First-principles data

HSE06 with spin–orbit coupling gives electron transport in Ag₂AsPSe₄ (space group No. 1) an absolute Seebeck coefficient S(T = 300 K) at doping level N = 1e+18 cm⁻³ of -466 μV K⁻¹, an absolute Seebeck coefficient S(T = 300 K) at doping level N = 1e+19 cm⁻³ of -282 μV K⁻¹, an absolute Seebeck coefficient S(T = 300 K) at doping level N = 1e+20 cm⁻³ of -155 μV K⁻¹ and an absolute Seebeck coefficient S(T = 300 K) at doping level N = 1e+21 cm⁻³ of -63 μV K⁻¹. r2SCAN with spin–orbit coupling predicts that hole transport in PbFCl-type NdSeF has an absolute Seebeck coefficient S(T = 300 K) at doping level N = 1e+18 cm⁻³ of 464 μV K⁻¹, an absolute Seebeck coefficient S(T = 300 K) at doping level N = 1e+19 cm⁻³ of 271 μV K⁻¹, an absolute Seebeck coefficient S(T = 300 K) at doping level N = 1e+20 cm⁻³ of 104 μV K⁻¹ and an absolute Seebeck coefficient S(T = 300 K) at doping level N = 1e+21 cm⁻³ of 30 μV K⁻¹. HSE06 with spin–orbit coupling predicts that electron transport in ordered Mg₀.₇₅Cd₀.₂₅Te (space group No. 115) has an absolute Seebeck coefficient S(T = 300 K) at doping level N = 1e+18 cm⁻³ of -271 μV K⁻¹, an absolute Seebeck coefficient S(T = 300 K) at doping level N = 1e+19 cm⁻³ of -105 μV K⁻¹ and an absolute Seebeck coefficient S(T = 300 K) at doping level N = 1e+20 cm⁻³ of -27 μV K⁻¹. HSE06 with spin–orbit coupling predicts that hole transport in KCd(CO₃)F (space group No. 188) (remark: The holes are so heavy that they may hop rather than move in bands, which the calculation assumes) has an absolute Seebeck coefficient S(T = 300 K) at doping level N = 1e+18 cm⁻³ of 830 μV K⁻¹, an absolute Seebeck coefficient S(T = 300 K) at doping level N = 1e+19 cm⁻³ of 632 μV K⁻¹, an absolute Seebeck coefficient S(T = 300 K) at doping level N = 1e+20 cm⁻³ of 433 μV K⁻¹ and an absolute Seebeck coefficient S(T = 300 K) at doping level N = 1e+21 cm⁻³ of 232 μV K⁻¹. r2SCAN with spin–orbit coupling predicts that hole transport in Ca₃LaRhO₆ (space group No. 167) has an absolute Seebeck coefficient S(T = 300 K) at doping level N = 1e+18 cm⁻³ of 720 μV K⁻¹, an absolute Seebeck coefficient S(T = 300 K) at doping level N = 1e+19 cm⁻³ of 522 μV K⁻¹, an absolute Seebeck coefficient S(T = 300 K) at doping level N = 1e+20 cm⁻³ of 324 μV K⁻¹ and an absolute Seebeck coefficient S(T = 300 K) at doping level N = 1e+21 cm⁻³ of 131 μV K⁻¹. r2SCAN with spin–orbit coupling gives electron transport in β-BaHf(PO₄)₂ an absolute Seebeck coefficient S(T = 300 K) at doping level N = 1e+18 cm⁻³ of -469 μV K⁻¹, an absolute Seebeck coefficient S(T = 300 K) at doping level N = 1e+19 cm⁻³ of -275 μV K⁻¹, an absolute Seebeck coefficient S(T = 300 K) at doping level N = 1e+20 cm⁻³ of -110 μV K⁻¹ and an absolute Seebeck coefficient S(T = 300 K) at doping level N = 1e+21 cm⁻³ of -23 μV K⁻¹. HSE06 predicts that electrons in TmSb (space group Fm-3m) has an absolute Seebeck coefficient S(T = 300 K) at doping level N = 1e+18 cm⁻³ of -5 μV K⁻¹, an absolute Seebeck coefficient S(T = 300 K) at doping level N = 1e+19 cm⁻³ of -5 μV K⁻¹, an absolute Seebeck coefficient S(T = 300 K) at doping level N = 1e+20 cm⁻³ of -5 μV K⁻¹ and an absolute Seebeck coefficient S(T = 300 K) at doping level N = 1e+21 cm⁻³ of -8 μV K⁻¹. r2SCAN with spin–orbit coupling predicts that hole transport in Mg₂InPN₄ (space group No. 31) has an absolute Seebeck coefficient S(T = 300 K) at doping level N = 1e+18 cm⁻³ of 670 μV K⁻¹, an absolute Seebeck coefficient S(T = 300 K) at doping level N = 1e+19 cm⁻³ of 471 μV K⁻¹, an absolute Seebeck coefficient S(T = 300 K) at doping level N = 1e+20 cm⁻³ of 275 μV K⁻¹ and an absolute Seebeck coefficient S(T = 300 K) at doping level N = 1e+21 cm⁻³ of 92 μV K⁻¹.